Calculated properties

According to r2SCAN+U, harmonic, VCuO₃ (Im3̄, No. 204) has a lowest optical phonon frequency at Γ from r2SCAN+U (negative if imaginary) of -79 cm-1, a highest zone-centre mode frequency from r²SCAN+U, neglecting LO–TO splitting of 631 cm-1, a wavenumber of the softest cell-doubling mode from r²SCAN+U (negative when imaginary) of -194 cm-1, a r2SCAN+U most negative phonon frequency (0 if no imaginary modes) of -194 cm-1 and a highest lattice vibrational frequency from r2SCAN with a Hubbard U correction of 667 cm-1.
According to harmonic phonons (r2SCAN+U, with PBEsol+U's Born charges), CuBe4O5 (Imma) has a lowest optical phonon frequency at Γ from r2SCAN+U (negative if imaginary) of 79 cm-1, a highest zone-centre mode frequency from r²SCAN+U, neglecting LO–TO splitting of 1071 cm-1, a wavenumber of the softest cell-doubling mode from r²SCAN+U (negative when imaginary) of 29 cm-1, a r2SCAN+U most negative phonon frequency (0 if no imaginary modes) of 0 cm-1, a highest lattice vibrational frequency from r2SCAN with a Hubbard U correction of 1075 cm-1 and a mean phonon wavenumber at the r²SCAN+U level of 566 cm-1.